First-principles data

DFT-HSE06 run on V_Si near the interface of SiO2 on the polar faces of 4H-SiC, model 3, 0.6 Å into the 4H-SiC from interface 1, the Si face, (0001), of 4H-SiC against SiO2, at a site bonded to 3 C + 1 O (remark: one site in one model; a metastable level; includes a wider rearrangement of the stack; this method missed its lab check) finished: E(-1/-2) − EV in terms of the 4H-SiC valence band edge = 2.12 eV, -1/-2 charge-transition level with respect to the 4H-SiC CBM, positive below it = 1.02 eV, ε(-1/-2) − E_VBM, a-SiO2 = 4.63 eV, thermodynamic transition level (-1/-2), energy below the conduction band minimum of amorphous SiO2 = 2.84 eV